Crystal & System & Theory & Remark & Minimum N-Mo distance between adsorbate N and surface Mo [angstrom] \\
\hline
(3-aminopropyl)triethoxysilane adsorbed on Mo(110), with half a layer of O in threefold hollows (2×1) & coverage 0.55 × 10¹⁴ cm⁻², molecular state & vdW-DF2 & - & 2.37 \\
NMe3 adsorbed on bare β-Mo2N(001) & coverage 0.69 × 10¹⁴ cm⁻², molecular state & rev-vdW-DF2 & the surface is metastable, as it has a lower form & 2.38 \\